Formula	Case	Functional	Remark	Stable charge across the gap of monolayer WS2 [e]
an O dangling bond (backed by one Hf) with F in place of the O near the interface of amorphous HfO2 on monolayer WS2	2.0 Å into the amorphous HfO2 from interface 1	HSE06+D3(BJ)	one site in one model; shallow levels aren't counted	0.00